Formula & Case & Method & Remark & Result \\
\hline
gas-phase reaction SiF3(NiPr2) → SiHF3 + iPrN=CMe2 & - & ωB97M-V//PBE0-D3(BJ) & not checked against measurements & enthalpy of reaction at 298 K 146.4 kJ/mol; Gibbs free energy change of the reaction at 298 K and 1 bar 92 kJ/mol; Gibbs free energy change of the reaction at 500 K and 1 bar 54 kJ/mol; Gibbs free energy change of the reaction at 700 K and 1 bar 16 kJ/mol \\
gas-phase reaction SiH3CH3 → SiH2CH3 + H & - & PBE0-D3(BJ) & not checked against measurements & enthalpy of reaction at 298 K 368.0 kJ/mol; reaction entropy at 298 K and 1 bar 127 J/(mol K) \\
gas-phase reaction SiH3OH → SiH2O + H2 & - & CCSD(T)//PBE0-D3(BJ) & not checked against measurements & enthalpy of reaction at 298 K 185.0 kJ/mol \\
gas-phase addition reaction of MoO2I2 with BH3 giving MoH(O)(BH2O)I2 & - & PW6B95-D3(BJ)//ωB97X-D3(BJ) & not checked against measurements & ΔH_rxn at 298 K -112.0 kJ/mol \\
gas-phase reaction Ru(dmpd)2 → Ru(CH3C(CH2)CHC(CH2)CH2) + Hdmpd & Hdmpd: 2,4-dimethyl-1,3-pentadiene, dmpd: 2,4-dimethylpentadienyl & optB88-vdW//PBE0-D3(BJ) & not checked against measurements & enthalpy of reaction at 298 K 382.2 kJ/mol \\
gas-phase reaction AlHF2 → AlF + HF & - & ωB97M(2)//PBE0-D3(BJ) & the same calculation in ωB97M-V missed its lab check & enthalpy of reaction at 298 K 224.0 kJ/mol \\
gas-phase addition reaction of MoO2F2 with H2 giving MoH(O)(OH)F2 & - & r2SCAN-D4//ωB97X-D3(BJ) & not checked against measurements & ΔH_rxn at 298 K 54.9 kJ/mol \\
the gas-phase reaction SiCl(CH3)3 → SiCl(CH2)(CH3)2 + H & - & optB88-vdW//PBE0-D3(BJ) & not checked against measurements & enthalpy of reaction at 298 K 418.7 kJ/mol \\
gas-phase reaction cyclo[CH2CH2CH2CH2CHCH] → cyclo[CH2CH2CH2CHCHCH] + H & - & CCSD(T)//PBE0-D3(BJ) & not checked against measurements & enthalpy of reaction at 298 K 350.7 kJ/mol \\
the gas-phase reaction Ru(CH2CHCH2)2(cod) → Ru(cyclo[CH2CH2CHCHCH2CHCHCH])(CH2CHCH2) + CH3CHCH2 & cod: 1,5-cyclooctadiene & ωB97M-V//PBE0-D3(BJ) & not checked against measurements & enthalpy of reaction at 298 K 120.2 kJ/mol \\
gas-phase formation of Rh(SiHCl2)(CO)2 and HCl from RhCl(CO)2 and SiH2Cl2 by silylation & - & PW6B95-D3(BJ)//ωB97X-D3(BJ) & not checked against measurements & ΔH_rxn at 298 K 6.8 kJ/mol \\
gas-phase reaction Al(CH3)3 + Si(OOH)(OSiH3)3 → Al(OOSi(OSiH3)3)(CH3)2 + CH4 & second reactant: a molecular model of a hydroperoxide; surface modeled: silica & ωB97M-V//ωB97X-D3(BJ) & not checked against measurements; the new group bends back onto the metal, which a surface may not allow & ΔH_rxn at 298 K -193.7 kJ/mol; reaction free energy ΔG at 100 °C and 1 bar -165.5 kJ/mol; reaction free energy ΔG at 200 °C and 1 bar -158.6 kJ/mol; reaction free energy ΔG at 300 °C and 1 bar -151.8 kJ/mol; reaction free energy ΔG at 400 °C and 1 bar -145.0 kJ/mol \\
gas-phase reaction MoCl5 + cyclo[OSiH2OSiH2OSiH2OSiH2] → Mo(OSiH2OSiH2OSiH2OSiH2Cl)Cl4 & second reactant: a molecular model of a siloxane ring of four Si; surface modeled: silica & r2SCAN-D4//ωB97X-D3(BJ) & not checked against measurements & ΔH_rxn at 298 K -29.5 kJ/mol \\
gas-phase reaction InH2(tBu) → InH3 + Me2C=CH2 & - & ωB97M-V//PBE0-D3(BJ) & not checked against measurements & enthalpy of reaction at 298 K 66.9 kJ/mol; Gibbs free energy change of the reaction at 298 K and 1 bar 27 kJ/mol; Gibbs free energy change of the reaction at 500 K and 1 bar -2 kJ/mol; Gibbs free energy change of the reaction at 700 K and 1 bar -29 kJ/mol \\
gas-phase reaction SiH3N(C(CH3)(NCH3))(CH3) → SiHN(C(CH3)(NCH3))(CH3) + H2 & - & RPBE//PBE0-D3(BJ) & not checked against measurements & enthalpy of reaction at 298 K 86.3 kJ/mol \\
gas-phase reaction GeH3Cl → GeH2 + HCl & - & CCSD(T)//PBE0-D3(BJ) & not checked against measurements & enthalpy of reaction at 298 K 208.7 kJ/mol \\
gas-phase reaction MoO2Cl2 + H2O2 → MoO2(OOH)Cl + HCl & - & ωB97M-V//ωB97X-D3(BJ) & this method missed its lab check on transition metals' reaction enthalpies & ΔH_rxn at 298 K 10.9 kJ/mol; reaction free energy ΔG at 100 °C and 1 bar 16.7 kJ/mol; reaction free energy ΔG at 200 °C and 1 bar 18.1 kJ/mol; reaction free energy ΔG at 300 °C and 1 bar 19.4 kJ/mol; reaction free energy ΔG at 400 °C and 1 bar 20.5 kJ/mol \\
gas-phase reaction Al(Me-amd)Cl2 → Al(CH3NC(CH3)NCH2)Cl2 + H & Me-amd: N,N'-dimethylacetamidinate & ωB97M-V//PBE0-D3(BJ) & not checked against measurements & enthalpy of reaction at 298 K 371.4 kJ/mol \\
gas-phase reaction Hf(CH3O)(MeCp)2(CH3) + cyclo[NHSiH2NHSiH2] → Hf(NHSiH2NHSiH2OCH3)(MeCp)2(CH3) & second reactant: a molecular model of a silazane ring of two Si; surface modeled: silicon nitride & r2SCAN-D4//ωB97X-D3(BJ) & not checked against measurements; a structure keeps a stray imaginary mode & ΔH_rxn at 298 K -96.8 kJ/mol \\
gas-phase reaction Ta(CH3)3Cl2 → Ta(CH2)(CH3)Cl2 + CH4 & - & PBE0-D3(BJ) & not checked against measurements & enthalpy of reaction at 298 K 66.7 kJ/mol; reaction entropy at 298 K and 1 bar 155 J/(mol K) \\
gas-phase reaction Al(CH3CH(CH3)O)(CH3)2 → Al(CH3)3 + CH3CHO & - & RPBE//PBE0-D3(BJ) & not checked against measurements & enthalpy of reaction at 298 K 128.8 kJ/mol \\
the gas-phase reaction RhI3 + SiH4 → RhHI2 + SiH3I & - & CCSD(T)//PBE0-D3(BJ) & not checked against measurements; a ground state's spin is unsure & enthalpy of reaction at 298 K -12.3 kJ/mol \\
gas-phase ligand exchange Al(CH3CH(CH3)O)(CH3)2 + AlH3 → AlH(CH3CH(CH3)O)(CH3) + AlH2(CH3) & - & CCSD(T)//ωB97X-D3(BJ) & not checked against measurements & ΔH_rxn at 298 K 0.8 kJ/mol \\
gas-phase reaction Ti(OiPr)4 + H2S → Ti(OiPr)3(SH) + iPrOH & - & ωB97M(2)//PBE0-D3(BJ) & not checked against measurements & enthalpy of reaction at 298 K 31.7 kJ/mol \\